First-principles data

Q: What does r2SCAN meta-GGA give for hcp Ru Σ7 (21$\bar{3}$0)[0001] symmetrical tilt grain boundary with F impurity (A = 0.61 nm² per solute) (remark: not checked against measurements; the host has moments that may be an artifact)?
A: The surface segregation energy from a substitutional site in bulk Ru, solute at its most stable site on either fracture surface (negative if bound) is -5.80 eV.

Q: What does r2SCAN meta-GGA give for Ta at the Ru(0001)/TiN(111) coincidence interface with N-terminated TiN (one solute per 1.01 nm² of interface, lattice-matched at 16:13 surface cells with a 13.9° twist, mismatch strain of 0.3% and 0.3% taken up by TiN) (remark: not checked against measurements; an idealized interface, with no sites tried inside the TiN)?
A: The ΔE$_{seg}$ (free surface) for a solute moving from a bulk Ru substitutional site onto the TiN fracture surface, negative if bound is -1.45 eV.

Task: estimate the r2SCAN meta-GGA result for Co at the coincidence-site interface formed by Ru(0001) and 3C-SiC(111) with Si termination (one solute per 0.76 nm² of interface, lattice-matched at 4:3 surface cells with a 30° twist, mismatch strain of 1.4% and 1.4% taken up by SiC) (remark: not checked against measurements; an idealized interface, with no sites tried inside the SiC; includes a transfer of charge that parted faces wouldn't have).
Answer: ΔE$_{seg}$ (free surface) for a solute moving from a bulk Ru substitutional site onto the SiC fracture surface, negative if bound -0.07 eV

Q: What does r2SCAN meta-GGA give for Co at the coincidence interface between Ru(0001) and bcc Ta(110) (area per solute 0.76 nm², surface cell ratio 6:5, relative rotation 19.5°, residual Ta strain 0.2% / -1.8%) (remark: not checked against measurements; an idealized interface, with no sites tried inside the Ta; the conductor would break within itself first)?
A: The free-surface segregation energy of a solute from a substitutional site in bulk Ru to the Ru fracture surface (negative if bound) is -0.44 eV.

Task: estimate the r2SCAN meta-GGA result for interfacial Mg in the Ru(0001)/β-Si$_3$N$_4$(0001) coincidence-lattice supercell (one solute per 1.58 nm² of interface, lattice-matched at 25:3 surface cells with a 30° twist, mismatch strain of 2.6% and 2.6% taken up by Si$_3$N$_4$) (remark: not checked against measurements; an idealized interface, with no sites tried inside the Si3N4; includes a transfer of charge that parted faces wouldn't have).
Answer: ΔE$_{seg}$ (free surface) for a solute moving from a bulk Ru substitutional site onto the Si$_3$N$_4$ fracture surface, negative if bound -1.91 eV

Task: estimate the r2SCAN meta-GGA result for W at the coincidence interface of Ru(0001) with Ti(0001) (one solute atom per 1.01 nm², matched at 16:13 surface cells, rotated by 13.9°, Ti strained by 2.2% and 2.2%) (remark: not checked against measurements; an idealized interface, with no sites tried inside the Ti; the conductor would break within itself first).
Answer: impurity segregation energy at the cleaved Ti surface with respect to a substitutional site in the Ru bulk (negative values favour segregation) 2.91 eV

Q: What does r2SCAN meta-GGA give for Ta at the coincidence interface of Ru(0001) with Ta-terminated WC-type TaN(0001) (one solute per 1.01 nm² of interface, lattice-matched at 16:13 surface cells with a 13.9° twist, mismatch strain of 2.2% and 2.2% taken up by TaN) (remark: not checked against measurements; an idealized interface, with no sites tried inside the TaN; the host has moments that may be an artifact; the conductor would break within itself first)?
A: The ΔE$_{seg}$ (free surface) for a solute moving from a bulk Ru substitutional site onto the TaN fracture surface, negative if bound is 1.72 eV.

Q: What does r2SCAN meta-GGA give for S at the coincidence interface of Ru(0001) with Al-terminated α-Al2O3(0001) (one solute per 0.76 nm² of interface, lattice-matched at 3:1 surface cells with a 30° twist, mismatch strain of -1.6% and -1.6% taken up by Al$_2$O$_3$) (remark: not checked against measurements; an idealized interface, with no sites tried inside the Al2O3; the cell's two interfaces act on each other across the thin layer; a lower structure may exist)?
A: The free-surface segregation energy of a solute from a substitutional site in bulk Ru to the Ru fracture surface (negative if bound) is -4.78 eV.